{"formula": "the reaction Mo(NH)Br4* → Mo(NH)Br3* + Br* on Mo/N-terminated β-Mo2N(001)", "xc": "rev-vdW-DF2", "Mo-Br distance in the transition state (breaking bond) [Å]": 3.29, "magnitude of the transition state's imaginary frequency (rigid slab) [cm-1]": 38, "net Bader charge on the adsorbate in the transition state [e]": -1.37, "zero-point correction to the forward barrier [eV]": -0.01}
{"formula": "reaction MoO2Br2* + SiH3* → MoO2Br* + SiH3Br* on the Si-terminated tetragonal MoSi2(112) surface", "xc": "rev-vdW-DF2", "Mo-Br distance in the transition state (breaking bond) [Å]": 2.79, "Br-Si distance in the transition state (forming bond) [Å]": 2.68, "magnitude of the transition state's imaginary frequency (rigid slab) [cm-1]": 149, "net Bader charge on the adsorbate in the transition state [e]": -1.67, "zero-point correction to the forward barrier [eV]": 0.00}
{"formula": "MoO2Br2* → MoO2Br* + Br* on Mo(110) precovered with 5.3 Br/nm²", "case": "cell cross-section 1.12 nm^2", "xc": "rev-vdW-DF2", "remark": "the barrier may be too high, as the path starts above the reactants' lowest state; the layer rearranges into a higher form than its reference, and a lower one may exist", "Mo-Br distance in the transition state (breaking bond) [Å]": 3.85, "magnitude of the transition state's imaginary frequency (rigid slab) [cm-1]": 26, "net Bader charge on the adsorbate in the transition state [e]": -2.15, "zero-point correction to the forward barrier [eV]": -0.01}
{"formula": "the reaction MoO2Br2* + SiCl3* → MoO2Br* + SiBrCl3* on Si-terminated Mo3Si(110)", "xc": "rev-vdW-DF2", "Mo-Br distance in the transition state (breaking bond) [Å]": 3.33, "Br-Si distance in the transition state (forming bond) [Å]": 3.02, "magnitude of the transition state's imaginary frequency (rigid slab) [cm-1]": 22, "net Bader charge on the adsorbate in the transition state [e]": -2.79, "zero-point correction to the forward barrier [eV]": -0.01}